Formula	Symmetry	Functional	Result
AgNiSe₂	R-3m, no. 166	r2SCAN meta-GGA	NN Ni–Se separation 2.43 Å; NN Ag–Se separation 2.49 Å
PrNd₄N₅	I4, no. 79	r2SCAN meta-GGA	NN Nd–N separation 2.50 Å; NN Pr–N separation 2.52 Å
Na₆GaAs₃	P-1, no. 2	r2SCAN meta-GGA	NN Ga–As separation 2.42 Å; NN Na–As separation 2.94 Å
K3Pm2TmTe6	C2/m	r²SCAN+rVV10	NN Tm–Te separation 3.07 Å; NN Pm–Te separation 3.16 Å; NN K–Te separation 3.46 Å
MnFe₄IrSi₂	P-4m2, no. 115	r2SCAN meta-GGA	dNN(Fe–Fe) 2.45 Å; NN Mn–Fe separation 2.45 Å; NN Fe–Si separation 2.48 Å; NN Mn–Si separation 2.48 Å; NN Ir–Si separation 2.50 Å
YAu₂Zn₄	P4₂/mnm, no. 136	r2SCAN meta-GGA	NN Au–Zn separation 2.57 Å; NN Y–Au separation 3.09 Å
C18H10Cl8CuF4N2S2	P-1	r²SCAN+rVV10	NN N–Cu separation 1.98 Å; NN Cu–Cl separation 2.27 Å
C₂₀H₂₀N₆O₈Zn	P-1, no. 2	r²SCAN+rVV10	NN O–H separation 0.98 Å; NN C–H separation 1.08 Å; NN C–O separation 1.26 Å; NN C–N separation 1.33 Å; dNN(C–C) 1.38 Å; NN Zn–O separation 2.09 Å
Na3Ta2NbN6	C2/m	r2SCAN meta-GGA	NN Ta–N separation 2.10 Å; NN Nb–N separation 2.11 Å; NN Na–N separation 2.49 Å
Ba₃Ca	P4/mmm, no. 123	r2SCAN meta-GGA	NN Ba–Ca separation 4.17 Å; dNN(Ba–Ba) 4.38 Å
ZrAuZn2	F-43m	r2SCAN meta-GGA	NN Au–Zn separation 2.80 Å; NN Zr–Zn separation 2.80 Å
AgV₂Te₄	I4₁/amd, no. 141	r²SCAN+rVV10	NN Ag–Te separation 2.70 Å; NN V–Te separation 2.75 Å